Calculated properties

Formula, Symmetry, System, Functional, Remark, Result
orthorhombic Ba₂Mn₂FeCoP₄, "C222, No. 21", 9 GPa, r²SCAN+SOC, -, density of states within about 0.2 eV of the Fermi energy 0.618 states/eV per atom
SrHN, I4mm, -, DFT (PBEsol), -, static dielectric constant ε0 14
trigonal Ta₂NbWC₂, "P3m1, No. 156", -, DFT-LDA, doubtful: it includes the strain energy of another functional's geometry, enthalpy of formation -0.5 eV atom⁻¹
cubic Rh₂CuGa, "Fm3̄m, No. 225", -, r²SCAN-L, -, atomic volume 13 Å³/atom
monoclinic Ca₂O₂BrCl₂, "C2/m, No. 12", -, DFT (PBEsol), -, enthalpy of formation -1.9 eV atom⁻¹
tetragonal InAl₂P₂As, "I4̄m2, No. 119", uniaxially strained by -1.2% along [110], MS2, -, calculated band gap 1.7 eV
FeRh2In, P4/mmm, -1.5% uniaxial strain along [100], PBEsol+DMFT, -, calculated band gap 0.0 eV
tetragonal CaLa₂AlO, "P4/mmm, No. 123", -, HSE06 hybrid DFT, without LO-TO splitting, top zone-centre optical mode 327 cm⁻¹
orthorhombic Rb₂NaAgTiSe₄, "C222, No. 21", -, DFT (PBEsol), -, hole effective mass mh* harmonically averaged over directions 0.868 m_0; GH 9.24 GPa; Hill-averaged Young's modulus 23.83 GPa; max. Γ phonon freq. (computed cell) 330.7 cm⁻¹; Voigt-Reuss-Hill Poisson ratio ν_VRH 0.290; polycrystalline P-wave velocity 2.781 km s⁻¹
Mg2RuGa3, R-3m, -, SevenNet-l3i5 (machine-learned potential), -, atomic volume 17 Å³/atom
tetragonal TaNbAu₂, "P4/mmm, No. 123", -, HSE12s, -, calculated band gap 0.0 eV
monoclinic Fr₂Na₃Cl₅, "C2/m, No. 12", -, r²SCAN+D3(BJ)-ATM, doubtful, hole effective mass mh* harmonically averaged over directions 3.834 m_0